{"compound": "orthorhombic Si6CGe5", "space_group": "Pmm2", "system": "In_Si (site 2 of 4), 1/12 substitution", "method": "GGA-PBE", "unit cell dimension a [angstrom]": 3.863, "lattice parameter b [angstrom]": 11.49, "lattice parameter c [angstrom]": 5.483, "mean dopant–neighbour distance over the 4 closest atoms [angstrom]": 2.539, "relative change in mean atomic volume [%]": 2.788}
{"compound": "ScBi2SbTe6", "space_group": "Cm", "method": "PBE+D3(BJ)", "unit cell dimension a [angstrom]": 7.393, "lattice parameter b [angstrom]": 4.269, "lattice parameter c [angstrom]": 20.35}